DFT results

Formula & System & Theory & Remark & Result \\
\hline
SiH2Cl2 adsorbed on amorphous Si3N4 with 4.3 NH2 and 4.3 NH per nm² & coverage 0.86 per nm², intact & r²SCAN+rVV10 & one small patch, and a learned potential made the glass; the surface is metastable, as it has a lower form & shortest bond from adsorbate Si to surface N 2.06 Å; shortest hydrogen bond (N-H···Cl, from the surface's H to the acceptor) 2.46 Å; largest change in Si-Cl bond length on adsorption 0.185 Å; largest change in Si-H bond length on adsorption -0.005 Å \\
SiH2 adsorbed on TiN(111), with a full layer of NH in the places of the next N & coverage 1.08 per nm², intact & r²SCAN+rVV10 & an idealized termination & shortest bond from adsorbate Si to surface N 1.74 Å; largest change in Si-H bond length on adsorption -0.029 Å \\